Crystal, Symmetry, Functional, Volume [Å3/atom]
LuIr3B2, "P6/mmm, #191", r²SCAN+SOC, 13.2